amorphous InGaZnO4 of low density (4.75 g/cm³), O atom (of a hydroxyl; neighbours Ga at 1.94 Å (which has 4 O), Zn at 2.07 Å (4 O), Zn at 2.44 Å (5 O); H at 0.990 Å; 0.99 Å from the defect) at interstitial H (charge -1; as a hydroxyl; nearest metals Ga at 2.4 Å, Ga at 2.5 Å, Zn at 2.5 Å, Zn at 3.2 Å and In at 3.4 Å) | r2SCAN (remark: such values missed their lab check; a learned potential made the glass; metals trap two of the electrons, and in HSE06 such forms are almost never as stable as charge +1; includes a lasting rearrangement of the glass) | ¹⁷O quadrupole coupling C_Q (eQV_zz/h): -4.48 MHz | EFG tensor asymmetry: 0.84